niobium molybdenum titanium nitride NbMo2TiN4 (P2/m), substitutional tungsten on the molybdenum site (site 2 of 2), 12.5% W-doped | TPSS | DOS near EF (about ±0.4 eV) 0.334 states/eV per atom
TiSn2SSe5 (Cm), substitutional bismuth on the tin site (next to 1 S and 5 Se), substituted fraction x = 1/6 | PBE+D3(BJ) | DOS near EF (about ±0.4 eV) 0.290 states/eV per atom
MgSiAs2 (R-3m), neutral Li interstitial, 52-atom cell | GGA-PBEsol | DOS near EF (about ±0.4 eV) 0.366 states/eV per atom
Si2CGe (P-4m2), substitutional phosphorus on the germanium site, substituted fraction x = 1/8 | GGA-PBEsol | DOS near EF (about ±0.4 eV) 0.188 states/eV per atom
Co-Bi compound CoBi (P63/mmc) | GGA-PBEsol | DOS near EF (about ±0.4 eV) 0.965 states/eV per atom
Nb-W-Al-Zn compound Nb2W2Al11Zn (Immm), intermediate pair | r²SCAN | DOS near EF (about ±0.4 eV) 0.230 states/eV per atom | energy of the pair relative to the two isolated defects 0.125 eV
TaTi3Si3Ge (Pmm2), substitutional gallium on the germanium site, substituted fraction x = 1/4 | LDA | DOS near EF (about ±0.4 eV) 0.602 states/eV per atom
TaSnSe4 (P-3m1), I substituting for Se (next to 3 Sn), 1 in 16 | LDA | DOS near EF (about ±0.4 eV) 0.435 states/eV per atom
pyrite-type NiS2, substitutional tin on the nickel site, substituted fraction x = 1/8 | GGA-PBE | DOS near EF (about ±0.4 eV) 0.684 states/eV per atom
Cr3Ga (Pm-3n) | GGA-PBEsol | DOS near EF (about ±0.4 eV) 0.657 states/eV per atom
Ir-Sn compound IrSn2 (Fm-3m), substitutional cadmium on the tin site, substituted fraction x = 1/16 | GGA-PBEsol | DOS near EF (about ±0.4 eV) 0.458 states/eV per atom
titanium molybdenum nitride Ti3MoN2 (Imm2), neutral boron in an interstitial position, in-plane biaxial strain of -3%, (001)-oriented ({001} in the tetragonal setting), supercell size 30 atoms | r²SCAN | DOS near EF (about ±0.4 eV) 0.558 states/eV per atom